Formula	System	Functional	Remark	Result
the reaction Ru(tmm)(CO)3* → Ru(tmm)(CO)2* + CO* on Ru(0001) precovered with 5.0 O per nm²	1.59 nm² cell, tmm: trimethylenemethane	r²SCAN+rVV10//rev-vdW-DF2	the same calculation in rev-vdW-DF2 missed its lab check on clean surfaces' barriers	activation barrier relative to the adsorbed reactant 0.14 eV; E$_{TS}$ relative to the gas-phase reactant -2.95 eV
reaction Mo((CH3)3CN)2(N(CH3)2)2* → Mo(CH3C(CH2)(CH3)N)((CH3)3CN)(N(CH3)2)2* + H* on Mo(110) precovered with 4.6 NH per nm²	surface cell area 1.75 nm²	r²SCAN+rVV10//rev-vdW-DF2	the same calculation in rev-vdW-DF2 missed its lab check on clean surfaces' barriers	activation barrier relative to the adsorbed reactant 0.83 eV; E$_{TS}$ relative to the gas-phase reactant -3.14 eV; transition-state destabilisation relative to the clean surface, both energies referenced to the gas (positive = less stable) 1.34 eV